Task: estimate the r2SCAN result for SrCuBi [P6$_{3}$/mmc, No. 194] (element: Cu).
Answer: mean screening shift of Cu 2p3/2 0.69 eV